First-principles data

Al8Mo3 (space group C2/m, monoclinic), added Mo atom, on the Al sublattice, displacing the host Al, monoclinic cell with β = 101°
functional: PBEsol + defect scattering theory
remark: not checked against measurements; only the initial slope, as a whole at.% may add far less; may not be converged with the cell's size; less reliable, as a host atom has left its site
isotropic average of the dilute-limit defect resistivity per at.%: 10900 μΩ cm per at.%

PtSi (space group Pnma), off-center O on Si's site
functional: r²SCAN + defect scattering theory
remark: not checked against measurements; the crystal distorts easily, so it may depend on the cell; may depend on the cell's size; only metastable, as the same atoms are lower as a pair
isotropic average of the dilute-limit defect resistivity per at.%: 49.3 μΩ cm per at.%